First-principles data

* Co2VTiSi2(010) slab (P21/m, no. 11), 5.5 Å film: GGA-PBE mean distance to the nearest neighbour 2.332 Å, distance between the film's outermost nuclei 3.990 Å, shortest distance between two atoms 2.208 Å